First-principles data

DFT (r2SCAN) predicts that LaCo4Zn8 in I4/mmm has an elastic constant C11 of 208 GPa, an elastic constant C12 of 38.7 GPa, an elastic constant C13 of 60.1 GPa, an elastic constant C33 of 214 GPa, an elastic constant C44 of 19.6 GPa and an elastic constant C66 of 24.4 GPa.

DFT (r2SCAN) predicts that Hf2Pd5Pt5 in C2/m has a formation energy of -0.73 eV atom⁻¹.

DFT (r2SCAN) gives 119Sn Mössbauer spectroscopy of Sc3InSn2 in C2/c a Sn isomer shift δ (vs. CaSnO3 or SnO2) of 1.99 mm/s, a quadrupole splitting ΔEQ of Sn of -1.37 mm/s, a Vzz(Sn) of 16.2 ×10²¹ V/m² and an EFG asymmetry parameter η at the Sn site of 0.37.

DFT (r2SCAN) gives Sc6CoAl3 in P21/m a N(EF) of 0.65 per eV per atom.